| formula | symmetry | method | remark | energy relative to the P4/mnc phase [meV per atom] |
|---|---|---|---|---|
| cubic K2SnCl6 | - | rSCAN | doubtful: it includes the strain energy of another functional's geometry | 4.83 |
| K2GeBr6 | P21/c | PBE | - | -3.23 |
| monoclinic K2SnBr6 | P2_1/c | PET-MAD-S 1.6 (machine-learned potential) | - | -5.20 |